First-principles data

distorted cubic TaN(100) without adsorbates, surface Ta atom (bonded to 5 N, and to N of the adsorbate; 0.6 Å below the adsorbate-free surface's top heavy atom) beside intact adsorbed NMe3, coverage 0.65 per nm² by r2SCAN ΔSCF on r2SCAN+rVV10 geometries (remark: its lab check passed, but had no case like this; the thin slab distorts; the surface is metastable, as it has a lower form; the slab is probably too thin, so it may be 0.4 eV off) → binding energy offset of the tantalum 4f7/2 photoemission peak from the substrate's own peak -0.09 eV, Ta 4f7/2 initial-state shift vs. the substrate line -0.17 eV, Ta 4f7/2 core-level shift from the substrate line (final-state part only) 0.08 eV
amorphous Al2O3 with 7.2 OH groups/nm², Ta atom (bonded to 4 N, and to O of the surface) of intact adsorbed Ta(NtBu)(NEt2)3, coverage 0.45 per nm² by r2SCAN ΔSCF on r2SCAN+rVV10 geometries (remark: not checked against measurements; one small patch, and a learned potential made the glass; the surface is metastable, as it has a lower form; at best metastable, as a reacted form is lower; less sure for a transition metal in a compound) → core-level Ta 4f7/2 binding-energy shift (relative to Ta bonded to 4 N in gaseous Ta(NtBu)(NEt2)3) -0.08 eV, initial-state part of the Ta 4f7/2 shift (relative to Ta bonded to 4 N in gaseous Ta(NtBu)(NEt2)3) 0.61 eV, final-state (screening) part of the Ta 4f7/2 shift (relative to Ta bonded to 4 N in gaseous Ta(NtBu)(NEt2)3) -0.69 eV